Simulation summary

We ran r2SCAN0 on TlNaRb2F6 (space group Fm-3m) and found that its V/N is 17 Å³ per atom. When Hg3SO4 (space group C2/m) is calculated with r2SCAN+D4, the theoretical bandgap energy is 1.1 eV. We ran r2SCAN meta-GGA on CaGeSiO5 (space group C2/c) and found that its incompressibility is 157 GPa. When Pt3Th3Sb4 (space group R3m) is calculated with HSE06 hybrid DFT, the theoretical smallest direct gap is 0.88 eV. When Cu3Pd4Ni (space group Im-3m) is calculated with r2SCAN meta-GGA, the V/N is 13 Å³ per atom. When Na2K3Se4I (space group R-3m) is calculated with r2SCAN+rVV10, the V/N is 32 Å³ per atom. We ran DFT (PBE) on Ga3Pd7 (space group C2/m) and found that its G-modulus is 50.7 GPa and its Young's modulus is 137 GPa. When Lu3YAc4O12 (space group P-1) is calculated with r2SCAN meta-GGA, the V/N is 16 Å³ per atom. When PbSnF4 (lead tetrafluorostannate) (space group P21/m) is calculated with r2SCAN meta-GGA, the V/N is 17 Å³ per atom. When IrBa2H5 (space group P4/nmm) (gap: HSE06, wavelength: 589, thickness: 500) is calculated with r2SCAN with independent particles and HSE06's gap, the IPA optical dielectric constant is 7.63. When BeNaP (space group P63/mmc) is calculated with HSEsol, the theoretical smallest direct gap is 2.48 eV, the D_calc is 2.07 g/cm^3 and the ΔE vs. competing phases is -102 meV per atom. We ran DFT (PBE) on HfMgLa2O6 (space group I4/m) and found that its heat of formation is -3.3 eV/atom. We ran DFT (PBE) on Cu4Zr3Ge4 (space group Immm) and found that its D_calc is 7.70 g/cm^3, its ΔE vs. competing phases is 22 meV per atom, its cohesive energy E_c is 4.81 eV/atom and its DOS(E_F) is 0.51 per eV per atom. We ran r2SCAN meta-GGA on Ta4ReSb4 (space group I4/m) and found that its heat of formation is -0.1 eV/atom. When BiPbCsF6 (space group P-1) (gap: HSE06, wavelength: 589, thickness: 500) is calculated with r2SCAN with independent particles and HSE06's gap, at long wavelengths, the n(0) (IPA) is 1.68 and the Δn(ω→0) in the IPA is 0.010. When CrRbH3 (space group P63/mmc) is calculated with r2SCAN meta-GGA, the net magnetization is 0.0 μB per atom. We ran DFT (PBE) on NdSbTe (space group I4/mmm) (remark: 4f moments left out) and found that its net magnetization is 0.0 μB per atom. When NiCuNa2F6 (space group P21/c) is calculated with a study of an altermagnet's splitting in HSE06 (with r2SCAN+U's k-mesh correction) (remark: from a coarse k-mesh), the HSE06 mean altermagnetic band splitting is 0.027 eV. When PbCs2F6 (space group Fm-3m) is calculated with r2SCAN meta-GGA, the V/N is 22 Å³ per atom. When Fe2Y3Si3 (space group Cmcm) is calculated with r2SCAN meta-GGA, the theoretical bandgap energy is 0.0 eV. We ran r2SCAN meta-GGA on PdNaKC2 (space group P3m1) and found that its incompressibility is 41 GPa. We ran r2SCAN meta-GGA on Co3NaH6 (space group C2/m) (remark: the magnetic order is undecided) and found that its largest atom-resolved magnetic moment is 1.22 μB, its saturation magnetic polarisation J_s is 0.51 T, its magnitude of the spin polarisation of the Fermi-level density of states is 100 % and its ferromagnetic stabilization energy relative to the lowest competing magnetic order is 1 meV per magnetic atom. When WLaBaCsO6 (space group F-43m) is calculated with r2SCAN meta-GGA, the net magnetization is 0.0 μB per atom. We ran r2SCAN meta-GGA on AcMnSi (space group P63/mmc) and found that its theoretical bandgap energy is 0.0 eV. We ran HSE06 hybrid DFT on AlRbF3 (space group Fm-3m) and found that its theoretical bandgap energy is 4.7 eV. We ran r2SCAN+U+rVV10 on MnV2O6H3 (space group P1) and found that its V/N is 9 Å³ per atom. When SnAuLa (space group F-43m) (spin polarisation off) is calculated with r2SCAN meta-GGA, the V/N is 28 Å³ per atom. We ran r2SCAN+rVV10 on U2PdSb4 (space group P-4m2) and found that its largest atom-resolved magnetic moment is 2.36 μB, its saturation magnetic polarisation J_s is 0.00 T, its magnitude of the spin polarisation of the Fermi-level density of states is 0.0 % and its ferromagnetic stabilization energy relative to the lowest competing magnetic order is -42 meV per magnetic atom. When SnNi3N (space group Pm-3m) is calculated with r2SCAN+rVV10, the V/N is 11 Å³ per atom. When NbSiBr7 (space group P3) is calculated with r2SCAN+D4, the V/N is 32 Å³ per atom. When Pa3TaSb5 (space group P63/mcm) is calculated with r2SCAN+rVV10, the V/N is 25 Å³ per atom. When K2GdAlSe4 (space group I-42m) is calculated with r2SCAN+rVV10, the D_calc is 4.39 g/cm^3, the ΔE vs. competing phases is 136 meV per atom and the cohesive energy E_c is 4.13 eV/atom.